{"compound": "α-cristobalite SiO2(101) surface with 4.9 single silanol groups per nm²", "system": "loss peak (mostly the O-H stretch of weakly hydrogen-bonded OH bonded to Si) in the infrared difference spectrum (after less before, reacting groups only, field normal to the surface, 20 cm-1 line width) of the step O-MoOCl3* + H2S → O-MoOCl2(SH)* + HCl (earlier: MoOCl4 binds at O-H and loses Cl as HCl), 1.6 nm² surface cell", "method": "r²SCAN+rVV10", "remark": "such values missed their lab check in r2SCAN+rVV10; the product may have lower forms", "band position (harmonic approximation) [cm⁻¹]": 3789}
{"compound": "monoclinic ZrO2", "space_group": "P21/c", "system": "Si on Zr's site next to interstitial O, charge +1, at a 3-fold site of O, C1 symmetry, local vibrational mode: the only one, mainly a stretch of O-O", "method": "HSE06 at r²SCAN's lattice", "remark": "its lab check passed, but had no case like this", "harmonic wavenumber ν̃ [cm⁻¹]": 1246}